{"formula": "Li3NpS3", "sg": "R-3", "xc": "r²SCAN shifted to the HSE06 gap", "long-wavelength limit of the optical refractive index n∞": 2.18, "electronic dielectric constant": 4.77, "589 nm refractive index": 2.34, "double refraction at long wavelengths": 0.088, "birefringence at a wavelength of 589 nm": 0.192, "photon energy hν at the 1 per micron onset of direct absorption [eV]": 2.62}